Cu₉Mg₂Y [No. 194]; r²SCAN; volumetric mass density 6.89 g/cm3; E_hull (compound itself excluded from the hull) -9 meV atom⁻¹; atomisation energy per atom 3.72 eV per atom; DOS at the Fermi level 0.39 per eV per atom
AlCd₂AgTe₄ [No. 121]; r2SCAN+rVV10; volumetric mass density 5.58 g/cm3; E_hull (compound itself excluded from the hull) 1 meV atom⁻¹; atomisation energy per atom 2.91 eV per atom
C40 vanadium disilicide [No. 181]; revTPSS; volumetric mass density 4.77 g/cm3; DOS at the Fermi level 0.68 per eV per atom; vs observed: density = 4.7 g/cm³ (hexagonal)
Nb₄PtCo₂Se₁₂ [No. 12]; r2SCAN+rVV10; volumetric mass density 6.69 g/cm3; E_hull (compound itself excluded from the hull) -2 meV atom⁻¹; atomisation energy per atom 4.77 eV per atom; DOS at the Fermi level 0.15 per eV per atom
Ir₄ReMg₂B₂As [No. 127]; r²SCAN; volumetric mass density 13.89 g/cm3; atomisation energy per atom 5.80 eV per atom; DOS at the Fermi level 0.344 per eV per atom
Ta₂TeS₃ [No. 44]; r²SCAN; volumetric mass density 7.04 g/cm3; E_hull (compound itself excluded from the hull) 46 meV atom⁻¹; atomisation energy per atom 5.50 eV per atom; DOS at the Fermi level 0.40 per eV per atom
Ga₃₂ZnBa₇O₅₆ [No. 5], no spin; r²SCAN; volumetric mass density 4.89 g/cm3; atomisation energy per atom 5.00 eV per atom
Tc₂NbTa [No. 225]; r²SCAN; volumetric mass density 12.20 g/cm3; E_hull (compound itself excluded from the hull) 1 meV atom⁻¹; atomisation energy per atom 7.23 eV per atom; DOS at the Fermi level 0.28 per eV per atom
CdTl₂GeS₄ [No. 121]; r2SCAN+rVV10; volumetric mass density 6.14 g/cm3; E_hull (compound itself excluded from the hull) -1 meV atom⁻¹; atomisation energy per atom 3.37 eV per atom
RhMn₂ [No. 139]; r²SCAN; volumetric mass density 8.36 g/cm3; E_hull (compound itself excluded from the hull) -41 meV atom⁻¹; atomisation energy per atom 4.37 eV per atom; DOS at the Fermi level 0.20 per eV per atom
Ho₄Ba₃O₉ [No. 155]; r²SCAN; volumetric mass density 7.53 g/cm3; E_hull (compound itself excluded from the hull) 15 meV atom⁻¹
Al₂CuV [No. 123]; r2SCAN+rVV10; volumetric mass density 5.21 g/cm3; E_hull (compound itself excluded from the hull) 58 meV atom⁻¹; atomisation energy per atom 4.38 eV per atom; DOS at the Fermi level 0.35 per eV per atom
Pd₄GeAs₃ [No. 6]; r²SCAN; volumetric mass density 8.84 g/cm3; E_hull (compound itself excluded from the hull) 99 meV atom⁻¹; atomisation energy per atom 3.93 eV per atom; DOS at the Fermi level 0.42 per eV per atom
Al₄ZnBa₃ [No. 186]; r²SCAN; volumetric mass density 4.15 g/cm3; E_hull (compound itself excluded from the hull) 2 meV atom⁻¹; atomisation energy per atom 3.04 eV per atom; DOS at the Fermi level 0.50 per eV per atom
CrYB₄ [No. 55]; r2SCAN+rVV10; volumetric mass density 5.21 g/cm3; E_hull (compound itself excluded from the hull) -114 meV atom⁻¹; atomisation energy per atom 6.27 eV per atom; DOS at the Fermi level 0.04 per eV per atom; vs observed: density = 5.14 g/cm³ (CrYB4 type)
Pr2Ni12Ge7 [P-6]; r²SCAN; volumetric mass density 8.51 g/cm3; E_hull (compound itself excluded from the hull) 24 meV atom⁻¹; DOS at the Fermi level 0.48 per eV per atom